First-principles data

| compound | symmetry | method | result |
|---|---|---|---|
| Cd8S3O2SeTe2 | Pmm2, #25 | SevenNet-0 (machine-learned potential) | highest zone-centre vibration of the computed cell 333.4 cm⁻¹ |
| Ba3ScAlO6 | Cmcm, #63 | rigid-ion Morse (force field) | highest zone-centre vibration of the computed cell 729.8 cm⁻¹; energy of mixing from Ba3Al2O6 and Ba3Sc2O6 in the I4/mmm structure -4.890 meV/atom |
| ordered Mg0.5Zn1.5Pt3Si | R3m, #160 | PBEsol | highest zone-centre vibration of the computed cell 507.4 cm⁻¹ |
| BaSrOsRhO6 | R3 | MACE-MPA-0 (machine-learned potential) | highest zone-centre vibration of the computed cell 548.2 cm⁻¹; energy of mixing from Sr2OsRhO6 and Ba2OsRhO6 in the R-3 structure 11.57 meV/atom |
| Hf6VSb2 | P-62m, #189 | r2SCAN | highest zone-centre vibration of the computed cell 297.2 cm⁻¹ |
| ordered Ta0.25Nb0.75Pd2 | Immm, #71 | PET-OMAD-S (machine-learned potential) | highest zone-centre vibration of the computed cell 215.2 cm⁻¹ |
| Hf2ZrCu5 | I4/mmm, #139 | MACE-MPA-0 (machine-learned potential) | highest zone-centre vibration of the computed cell 173.8 cm⁻¹; energy of mixing from Zr3Cu5 and Hf3Cu5 in the P4/mmm structure -0.990 meV/atom |
| ordered BaHf0.5Zr0.25Ti0.25S3 | I4mm, #107 | SevenNet-l3i5 (machine-learned potential) | highest zone-centre vibration of the computed cell 460.1 cm⁻¹ |
| In8Bi4SeS3 | C222 | PET-OMat-S (machine-learned potential) | highest zone-centre vibration of the computed cell 180.1 cm⁻¹ |
| Sr2CaAsPO8 | R3m, #160 | MACE-MPA-0 (machine-learned potential) | highest zone-centre vibration of the computed cell 1019 cm⁻¹ |
| Zr2Nb9 | C2/m | MACE-MPA-0 (machine-learned potential) | highest zone-centre vibration of the computed cell 186.2 cm⁻¹ |
| Ga6NSb3As2 | Pm, #6 | PET-OMAD-S (machine-learned potential) | highest zone-centre vibration of the computed cell 519.8 cm⁻¹ |
| V2Fe5Pt | C222, #21 | MACE-MPA-0 (machine-learned potential) | highest zone-centre vibration of the computed cell 238.8 cm⁻¹ |
| Cs3KV4N8 | P-4m2 | MACE-MPA-0 (machine-learned potential) | highest zone-centre vibration of the computed cell 941.3 cm⁻¹; energy of mixing from CsVN2 and KVN2 in the Fd-3m structure 2.593 meV/atom |
| Pb2TiRuO6 | Pm | rVV10 | highest zone-centre vibration of the computed cell 629.0 cm⁻¹ |
| Ca2AuAsO6 | C2/m | MACE-MPA-0 (machine-learned potential) | highest zone-centre vibration of the computed cell 664.3 cm⁻¹ |
| Sr4InAu3N4 | I4mm, #107 | SevenNet-0 (machine-learned potential) | highest zone-centre vibration of the computed cell 520.4 cm⁻¹ |
| Na4NiPdCr2F14 | C2/m, #12 | PET-OMat-S (machine-learned potential) | highest zone-centre vibration of the computed cell 561.9 cm⁻¹; energy of mixing from Na2NiCrF7 and Na2PdCrF7 in the Imma structure 0.690 meV/atom |
| Pu2BiSb | P4/mmm, #123 | PET-OMat-S (machine-learned potential) | highest zone-centre vibration of the computed cell 124.7 cm⁻¹; energy of mixing from PuBi and PuSb in the Fm-3m structure 7.590 meV/atom |
| K2NaP | P63mc, #186 | SevenNet-0 (machine-learned potential) | highest zone-centre vibration of the computed cell 175.8 cm⁻¹ |
| Ca3Ag2AuPSb2 | Amm2, #38 | PET-OMat-S (machine-learned potential) | highest zone-centre vibration of the computed cell 244.5 cm⁻¹ |
| SnPb5S3Se3 | Cm, #8 | PET-OMat-S (machine-learned potential) | highest zone-centre vibration of the computed cell 198.5 cm⁻¹ |
| ordered CsZn1.5Cd2.5PAs2 | Fmm2, #42 | SevenNet-l3i5 (machine-learned potential) | highest zone-centre vibration of the computed cell 214.2 cm⁻¹ |
| BaPb3O4 | Pm, #6 | SevenNet-l3i5+D3(BJ) (machine-learned potential) | highest zone-centre vibration of the computed cell 404.3 cm⁻¹ |